Computed values

Compound & Case & Theory & Remark & Transition level above valence band of monoclinic HfO2 (+3/+1) [eV] \\
\hline
an O vacancy with added H near the interface of monoclinic HfO2(001) on amorphous SiO2 & 0.7 Å into the monoclinic HfO2 from interface 1 & TASK & one site in one model; the passivant doesn't stay bonded at the defect; includes a wider rearrangement of the stack; its depth differs with its charge; the same calculation in HSE06 missed its lab check & 2.75 \\